First-principles data

Crystal & Case & Functional & Remark & Permeation barrier (highest point on the lowest-barrier path through the glass, relative to the free gas) [eV] & Diffusion barrier (highest point on the lowest-barrier path through the glass, relative to the lowest-energy site) [eV] & ZPE correction to the activation energy of permeation [eV] \\
\hline
densified amorphous SiO2 & one Xe atom, at one cell's bottleneck, in a ring of 7 Si and 7 O atoms, centred 1.89 Å from the nearest atom of the undisturbed glass, closest contact Xe to O 2.73 Å & r2SCAN+rVV10 & not checked against measurements; the glass is a bond-switching model & 4.57 & 3.88 & 0.02 \\
porous organosilicate glass (SiCOH) with two methyl groups to three Si (modelled as Si27C18O45H54) & one CO2 molecule, at one cell's bottleneck, centred 2.64 Å from the nearest atom of the undisturbed glass, closest contact C to H 2.75 Å & r2SCAN+rVV10 & not checked against measurements; the glass is a bond-switching model; one of the path's saddles is unconfirmed, so the barrier may be too low; a lower path may be missing & -0.18 & 0.20 & 0.01 \\